Crystal & Space group & Case & lab value & Method & Remark & Result \\
\hline
Rh & Fm$\bar{3}$m & neutral single vacancy (V$_\text{Rh}$) & Rh (Fm-3m): vacancy formation energy = 1.71 eV & r2SCAN+rVV10 on rescaled r2SCAN geometries & not checked against measurements & formation energy 2.00 eV \\
m-HfO$_{2}$($\bar{1}$11) fluorinated to 18.3 F per nm² & - & ligand transfer F* + In(CH3)3 → CH3* + InF(CH3)2, which hands CH3 to a top Hf atom (originally bonded to 5 F and 3 O), 1.31 nm² slab cell & - & transition-state theory on rev-vdW-DF2//r2SCAN+rVV10 & r2SCAN+rVV10 missed its lab check on barriers; a barrierless path may exist; a lower path may exist; the products lie above the transition state; the starting site has a lower form; the surface is metastable, as it has a lower form & log10 of the rate of crossing the barrier in s⁻¹ (from the gas at 1 Torr, per free site, 150 °C) -2.4; log10 of the rate of crossing the barrier in s⁻¹ (from the gas at 1 Torr, per free site, 250 °C) -2.0; log10 of the rate of crossing the barrier in s⁻¹ (from the gas at 1 Torr, per free site, 350 °C) -1.7; log10 of the rate constant of crossing the barrier in s⁻¹ (from the adsorbed state, 150 °C) 4.8; log10 of the rate constant of crossing the barrier in s⁻¹ (from the adsorbed state, 250 °C) 6.1; log10 of the rate constant of crossing the barrier in s⁻¹ (from the adsorbed state, 350 °C) 6.9 \\
tetragonal (P4mm) PbTiO$_{3}$(001) sandwiched between SrO-terminated SrRuO$_{3}$(001) electrodes under short-circuit conditions & - & 17 cation planes thick, ending in TiO2, cubic perovskite SrRuO3 strained to fit the film, abrupt single-domain model, with Zr in place of all the outermost cations at its top interface, polarized toward the top interface, planes counted from the interface that the polarization points away from & - & r2SCAN+rVV10 & not checked against measurements & mean cation Bader charge in cation plane 1 2.30 e; mean cation Bader charge in cation plane 2 1.44 e; mean cation Bader charge in cation plane 3 2.31 e; mean cation Bader charge in cation plane 4 1.44 e; mean cation Bader charge in cation plane 5 2.31 e; mean cation Bader charge in cation plane 6 1.44 e \\
a-InGaZnO (In:Ga:Zn = 5:1:3) & - & In atom (bonded to 6 O; 3.02 Å from the defect) at interstitial H (charge +1; as a hydroxyl; nearest metals In at 2.5 Å, In at 2.5 Å, In at 3.0 Å, In at 3.0 Å and In at 3.0 Å) & - & r2SCAN & not checked against measurements; a learned potential made the glass; without the cell's charged background, about 0.2 eV higher per unit of positive charge; with the core hole its sign may differ & initial-state In 1s binding-energy shift (relative to its element's mean in the defect-free film) -0.22 eV; initial-state In 1s binding-energy shift (relative to the same atom without the defect) -0.01 eV \\
amorphous Si$_{3}$N$_{4}$ with 4.3×10¹⁴ cm⁻² NH$_{2}$ and 4.3×10¹⁴ cm⁻² NH & - & (cyclopentadienyl)tris(dimethylamido)hafnium adsorbed on a full inhibitor layer of butanal (bound by butanal → C4H8O*; 0.9 per nm²), in-plane cell area 1.16 nm² & - & transition-state theory on ωB97M-V//r2SCAN+rVV10 & not checked against measurements; one patch of a glass that a learned potential made; the slab has a lower form; with estimated vibrations & Arrhenius activation energy of molecular desorption (250 °C) 1.26 eV; log10 of the rate constant of molecular desorption in s⁻¹ (150 °C) 4.1; log10 of the rate constant of molecular desorption in s⁻¹ (250 °C) 7.0; log10 of the rate constant of molecular desorption in s⁻¹ (350 °C) 8.9 \\
surface-bound HN(CH$_{3}$)$_{2}$ on IrSi (011) in the b < a < c axis setting, Si-terminated & - & - & - & rev-vdW-DF2 & this method missed its lab check & adsorption energy (negative if bound) -1.71 eV; formation energy (against CH4(g), NH3(g) and H2(g)) 0.18 eV \\
HfSiO4 & I41/amd & Zn on Si's site & - & DD-RSH-CAM & - & transition level above valence band (-1/-2) 2.87 eV; transition level below conduction band (-1/-2) 5.99 eV \\
ZrO$_{2}$ in the polar orthorhombic Pca2_1 phase & - & film orientation (111), biaxial strain ε = -2% & - & r2SCAN+rVV10 & - & mean Bader charge of Zr 2.69 e; mean Bader charge of O -1.34 e \\
otherwise H-terminated Si(110) & - & band of the symmetric Si-Cl stretch of Cl bonded to Si (mixed with the Si-Si stretch of SiH bonded to two Cl and Si; one mode per cell) at the reacting site after the step SiH2Cl2(g) → SiHCl2* + H* (at two bonded surface atoms (bare Si and bare Si)), 1.3 nm² per periodic cell & - & PBEsol & not checked against measurements; the product may have lower forms; rough, from few k-points & infrared intensity (per cell, summed over both in-plane directions) 2.1 km/mol \\
amorphous In-Zn oxide (In:Zn = 2:1) & - & In atom (bonded to 5 O; 2.52 Å from the defect) at interstitial H (charge -1; as a hydroxyl; nearest metals In at 2.3 Å, Zn at 2.3 Å, In at 2.4 Å, In at 2.5 Å and In at 2.9 Å) & - & r2SCAN & such values missed their lab check, which had only other elements; a learned potential made the glass; it may ionize in a larger cell; metals trap two of the electrons, and in HSE06 such forms are almost never as stable as charge +1; includes a lasting rearrangement of the glass & quadrupole coupling C_Q of ¹¹⁵In -202 MHz; field-gradient asymmetry η 0.47 \\
gaseous SiHFClBr⁺ & - & doublet, cation of: bromochlorofluorosilane & - & ωB97X-D3(BJ) & - & Br-Si-H angle 113 degrees; Cl-Si-F angle 114 degrees; Cl-Si-H angle 117 degrees; F-Si-H angle 116 degrees \\
amorphous InGaZnO4 & - & O atom (bonded to 2 In and 1 Zn; 3.99 Å from the defect) at an O vacancy (charge +2; the missing O was bonded to 3 In and 1 Zn; nearest metals In at 2.2 Å, In at 2.4 Å, Zn at 2.5 Å, In at 2.5 Å and Zn at 3.1 Å) & - & r2SCAN & such values missed their lab check; a learned potential made the glass & quadrupole coupling C_Q of ¹⁷O 4.27 MHz; field-gradient asymmetry η 0.37 \\
gaseous Te(NHMe)2⁻ & - & doublet, anion of: bis(methylamido)tellurium & - & ωB97X-D3(BJ) & - & Te-N distance (center to ligand) 2.211 Å; N-Te-N angle 153 degrees \\
monoclinic (P21/c) HfO2 with In on 6.25% of the cation sites and compensating vacancies on 1.56% of the O sites & - & clamped to the polar phase's (001) plane at 0% biaxial strain, in its own lowest orientation, one quasi-random Hf30In2O63 cell & - & LDA & not checked against measurements & mean static permittivity (at fixed strain) 17.2; static permittivity normal to the film (at fixed strain, with its long axis along the film's normal and its twofold axis in the film's plane) 14.5; mean optical permittivity 4.97; lowest principal static permittivity (at fixed strain) 14.2; middle principal static permittivity (at fixed strain) 18.4; highest principal static permittivity (at fixed strain) 19.0 \\
amorphous In-Ga-Zn oxide (In:Ga:Zn = 5:1:6) & - & O atom (bonded to 2 In and 1 Zn; 2.39 Å from the defect) at interstitial H (charge +1; as a hydroxyl; nearest metals Zn at 2.5 Å, Zn at 2.6 Å, In at 2.7 Å, In at 3.0 Å and Zn at 3.3 Å) & - & HSE06 on r2SCAN geometries & such values missed their lab check; a learned potential made the glass & quadrupole coupling C_Q of ¹⁷O 4.68 MHz \\
α-quartz SiO2(0001) with 9.7 geminal silanols per nm², after adsorbing 5.6 HCl per nm² & - & removal of one surface atom as SiCl4(g), 1.44 nm² cell & - & HSE06//r2SCAN+rVV10 & not checked against measurements; an upper bound & removal energy (at the easiest site found, with any ligands taken from the surface) 2.75 eV \\
a-InGaZnO (In:Ga:Zn = 4:2:3) & - & In atom (neighbours O at 2.04, 2.05, 2.07 and 2.08 Å; nearest metal Ga at 3.27 Å; 4.55 Å from the defect) at an O vacancy (charge +1; the missing O was bonded to 1 In, 1 Ga and 2 Zn; nearest metals Ga at 1.7 Å, Zn at 2.1 Å, Zn at 2.2 Å, In at 2.4 Å and Zn at 3.5 Å) & - & HSE06 on r2SCAN geometries & not checked against measurements; a learned potential made the glass; this method's Ga and In couplings were 30 to 70% too small in two measured radicals; the isotropic part lacks core polarization; this form is never the stable one in HSE06 & isotropic ¹¹⁵In hyperfine coupling 89.0 MHz; principal ¹¹⁵In hyperfine value (smallest in size) 86.0 MHz; principal ¹¹⁵In hyperfine value (middle in size) 86.0 MHz; principal ¹¹⁵In hyperfine value (largest in size) 95.0 MHz \\
missing O atom near the interface of amorphous HfO$_{2}$ with amorphous InGaZnO$_{4}$ & - & 0.0 Å from interface 1 on the amorphous HfO$_{2}$ side & - & TASK & one site in one model; one charge is only metastable; includes a wider rearrangement of the stack; a lower structure may be missing; the same calculation in HSE06 missed its lab check & transition level above valence band of amorphous InGaZnO4 (+2/+1) 3.26 eV; transition level above valence band of amorphous InGaZnO4 (+2/0) 2.63 eV \\
elementary step Hf(HI)(NH)* → Hf(NH)* + HI* on HfN(100) with mixed Hf/N termination & - & - & - & harmonic transition-state theory on rev-vdW-DF2 & this method missed its lab check on barriers; the program warned about an electronic state; freeing the products takes more than this barrier; a reactant or product has no intact minimum; further bonds break past the saddle & log10 of the forward rate constant in s⁻¹ (200 °C) 8.5; log10 of the forward rate constant in s⁻¹ (300 °C) 9.2; log10 of the forward rate constant in s⁻¹ (400 °C) 9.7 \\
alpha-Al$_{2}$O$_{3}$ & R$\bar{3}$c & C–N defect pair (C$_\text{Al}$–N$_\text{O}$), charge +1, spin 1/2, about C1 symmetry, nucleus: O with 4 Al at 1.83 to 1.97 Å, 2.66 Å from the atom with the most spin & - & HSE06 & this charge is never the stable one & isotropic ¹⁷O hyperfine coupling a -6.53 MHz; axial ¹⁷O hyperfine coupling b (A∥ = a + 2b) -5.15 MHz; quadrupole coupling eQVzz/h of ¹⁷O 2.32 MHz; field-gradient asymmetry η 0.49; net spin on the atom (in its Voronoi cell) 0.028 electrons; net s spin on the atom (in its PAW sphere) 0.001 electrons \\
Na2HgPb & Cmcm & r2SCAN structure, axes c < b < a & - & LAK & - & ballistic conductance per area (across the (001) plane) 0.107 ×10¹⁵ S/m²; ballistic conductance per area (across the (100) plane) 0.0495 ×10¹⁵ S/m²; ballistic conductance per area (across the (010) plane) 0.0744 ×10¹⁵ S/m²; ballistic conductance per area (across the (110) plane) 0.0714 ×10¹⁵ S/m²; ballistic conductance per area (across the (101) plane) 0.0969 ×10¹⁵ S/m²; ballistic conductance per area (across the (011) plane) 0.0956 ×10¹⁵ S/m² \\
pristine Ru(0001) & - & Hf(NO3)4 adsorbed on a full inhibitor layer of (dimethylamino)trimethylsilane (bound by SiMe3(NMe2) → SiC5H14N* + ½ H2; 1.9 per nm²), in-plane cell area 1.57 nm² & - & transition-state theory on r2SCAN+rVV10 & not checked against measurements; it binds more strongly between the inhibitors; the adsorbed precursor is ionized, so this holds only at about one per cell; with estimated vibrations & log10 of the rate constant of molecular desorption in s⁻¹ (150 °C) 12.2 \\
gas-phase reaction between MoO$_{2}$Br$_{2}$ and SiH$_{4}$ yielding the addition product MoH(O)(SiH$_{3}$O)Br$_{2}$ & - & - & - & ωB97X-D3(BJ) & - & Si-H distance (broken bond, in the product) 4.09 Å; Si-H Mayer bond order (broken bond, in the product) 0.00; Mo-H distance (new bond in the product) 1.66 Å; Mo-H Mayer bond order (new bond in the product) 0.90; Si-O distance (new bond in the product) 1.67 Å; Si-O Mayer bond order (new bond in the product) 0.95 \\
gas-phase reaction Ag(NEtMe) → AgH + MeN=CHMe & - & - & - & ωB97M(2)//PBE0-D3(BJ) & not checked against measurements & activation enthalpy at 298 K (one step) 144.8 kJ/mol \\